{"compound": "LaRhAsO(100) slab", "space_group": "P4/nmm", "system": "6.1 Å thick film", "method": "mBEEF", "density of states within about 0.2 eV of the Fermi energy [states/eV per atom]": 0.432}
{"compound": "Y2Co3Ge(10-10) slab", "space_group": "P63/mmc", "system": "9.0 Å thick film", "method": "GGA-PBEsol", "density of states within about 0.2 eV of the Fermi energy [states/eV per atom]": 1.281, "DOS spin polarization near E_F [%]": -29.15, "largest atomic spin magnetic moment [μ_B]": 1.028}
{"compound": "BaMn2Bi2(100) slab", "space_group": "I4/mmm", "system": "9.1 Å thick film", "method": "HSE12", "remark": "not the ground state", "density of states within about 0.2 eV of the Fermi energy [states/eV per atom]": 0.238, "DOS spin polarization near E_F [%]": -34.13, "largest atomic spin magnetic moment [μ_B]": 4.545}
{"compound": "Hf2Co6B(111) slab", "space_group": "Fm-3m", "system": "12.9 Å thick film", "method": "GGA-PBEsol", "density of states within about 0.2 eV of the Fermi energy [states/eV per atom]": 0.910, "DOS spin polarization near E_F [%]": -39.27, "largest atomic spin magnetic moment [μ_B]": 0.689}